Calculated properties

AlMo3 (No. 223), He trapped at a vacancy of Mo, helium with 10 Mo and 4 Al in its coordination shell by r²SCAN → d_min(He-Mo) 2.41 Å, d_min(He-Al) 2.72 Å, He–vacancy distance (vacancy on the nearest ideal Mo site) 0.00 Å